Simulation summary

[r2SCAN+rVV10] C2H6N2S (P-1, no. 2): elastic stiffness constant C45 = -2.4 GPa, elastic stiffness constant C46 = -1.3 GPa, elastic stiffness constant C56 = 3.8 GPa
[HSE06] Tl3YI6 (C2, no. 5): calculated smallest direct gap = 3.48 eV, bandgap calculated with spin–orbit coupling (SOC) = 2.88 eV, calculated smallest direct gap including spin–orbit coupling (SOC) = 3.07 eV
[r2SCAN] Y2CoIn (P4/mmm): magnetic moment per atom = 0.25 μB/atom
[r2SCAN+U] NiMn2V3(PO4)6 (R3, no. 146): avg. Bader vol. (Ni) = 8.5 Å^3, avg. Bader vol. (Mn) = 11.4 Å^3, avg. Bader vol. (V) = 6.8 Å^3, avg. Bader vol. (P) = 2.8 Å^3, avg. Bader vol. (O) = 15.1 Å^3
[r2SCAN] YPaV2O8 (I-4m2): 4d-projected electron count per Y site in the occupied bands = 1.1, occupied Y 4d band center relative to the valence band maximum = -5.92 eV, 6d-projected electron count per Pa site in the occupied bands = 1.5, occupied Pa 6d band center relative to the valence band maximum = -6.15 eV, 5f-projected electron count per Pa site in the occupied bands = 1.5, occupied Pa 5f band center relative to the valence band maximum = -4.38 eV
[r2SCAN shifted to the HSE06 gap] Sr2HgOsO6 (R3): n(E ⊥ c) at 589 nm = 1.67, real part of the refractive index for E ∥ c at 589 nm = 1.96
[r2SCAN] Tl2SnF4 (P21/m), 119Sn Mössbauer spectrum: Sn isomer shift relative to CaSnO3 or SnO2 = 3.06 mm/s, Mössbauer quadrupole splitting of tin = 2.04 mm/s, electric field gradient (EFG) Vzz at tin nuclei = -24.1 ×10²¹ V/m², Sn quadrupolar asymmetry parameter ηQ = 0.37
[r2SCAN+rVV10] V2Se9 (C2/c, no. 15): ΔEf = -0.47 eV per atom